Computed values

Pd5RhMg6 (space group #65) by r²SCAN -> mean Bader charge (Mg) 1.58 e, mean Bader charge (Rh) -1.78 e, mean Bader charge (Pd) -1.54 e
Ga2AgPd8 (space group #12) by r²SCAN -> interband ε2 (3 eV) 10, interband ε2 (5 eV) 5.4